DFT results

amorphous (La2O3)0.256(Nb2O5)0.248(TiO2)0.496
functional: r2SCAN+rVV10
remark: a learned potential made the glass
mass per unit volume: 5.080 g/cm3
Young's modulus E: 85.202 GPa
mean cation coordination number: 6.278
bond length (mean): 2.179 angstrom
formation energy: -3.355 eV atom⁻¹